Computed values

- orthorhombic Hg1 Mg2 Te5 Zn2 (space group #44), (100) surface plane, 8.9 Å film: hybrid DFT (HSE06) surface energy 0.3 J m⁻²
- Ti3SnO8 (space group P2), F substituting for O (site 2 of 4), 1 in 32: DFT (PBEsol) energy of substitution -0.2 eV
- orthorhombic Ga2 Mg1 Pd5 (space group #69): DFT (r2SCAN) atomic volume 15 Å^3/atom
- tetragonal Ag1 As1 Li2 Se4 (space group #121): DFT (r2SCAN) electron effective mass m* 0.43 m_e
- α-Cu3V2O8: PBEsol+DMFT highest long-lived on-site d-electron moment in the paramagnetic (PM) phase 0.838 μB, max. instantaneous d moment 0.942 μB
- orthorhombic Fe1 Nb8 (space group #69), (001) surface plane, 6.8 Å film: MEAM (force field) surface energy 2.3 J m⁻²
- orthorhombic Pt1 Te5 (space group #65), (100) surface plane, 6.2 Å film: hybrid DFT (HSE06) calculated VBM–CBM gap 0.0 eV
- trigonal As1 Bi1 K1 Rb5 (space group #156): hybrid DFT (HSE06) calculated VBM–CBM gap 0.3 eV
- In3GaSb4 (space group C2), neutral In vacancy (site 2 of 2), 24-atom cell: r2SCAN+SOC density of states N(E) averaged over approximately EF ± 0.4 eV 0.406 states/eV per atom
- orthorhombic Al1 Ge1 O5 Y1 (space group #55), point defect Mg_Al, 1 in 4: optPBE-vdW calculated largest gap near EF 3.600 eV, calculated HOMO-LUMO energy gap ΔEHL 0.000 eV
- In1 Pd2 Sn1 Sr1, (100)-cut slab, about 9 Å thick (on the ordered crystal's own axes), with Ge for the outermost Sn: vdW-DF2 workfunction 4.0 eV
- trigonal Al6 Au3 Co1 (space group #156), (11-20) surface plane, 4.2 Å film: hybrid DFT (HSE06) workfunction 4.6 eV
- rhombohedral C3 P1 Zr4 (space group #166), (11-20) surface plane, 5.1 Å film: MACE-MPA-0 (machine-learned potential) surface energy 2.6 J m⁻²
- lacunar spinel V4GeSe8, (001) surface plane, 15.1 Å film: DFT (r2SCAN) magnetic moment 0.3 μB per atom
- monoclinic F6 K2 Zr1 (space group #15), point defect Cl_F (5-fold site), 1 in 24: revM06 calculated largest gap near EF 8.514 eV, calculated HOMO-LUMO energy gap ΔEHL 8.514 eV
- hexagonal Cu1 La2 Si2 Zn1 (space group #187), (11-20) surface plane, 6.2 Å film: DFT (PBEsol) workfunction 3.7 eV